Simulation summary

When TiCoSn (space group Pnma) is calculated with HISS, the calculated band gap is 0.00 eV. When a (110)-oriented tetragonal Zr4Al surface (space group #87) (thickness t = 9.9 Å) is calculated with r2SCAN meta-GGA, the calculated band gap is 0.00 eV. When a (010)-oriented monoclinic Hf2RuSi2 surface (space group #12) (thickness t = 4.0 Å) is calculated with DFT (PBEsol), the calculated band gap is 0.00 eV. When Cs4KAu5 (space group P4/mmm) is calculated with WC, the calculated band gap is 0.31 eV. We ran MGGAC on a (100)-oriented orthorhombic Ir3Zn surface (space group #44) (thickness t = 6.8 Å) and found that its calculated band gap is 0.00 eV. When monoclinic Bi2Sb4S3Te6 (space group #8) is calculated with r²SCAN+D3(BJ), the calculated band gap is 0.46 eV. When Sr2Ca3Zn2 (space group C2/m) is calculated with HSE03, the calculated band gap is 0.00 eV. When the (100) surface of Th2Pd2In (space group P4/mbm) (11.7 Å film) is calculated with HSE03, the calculated band gap is 0.00 eV.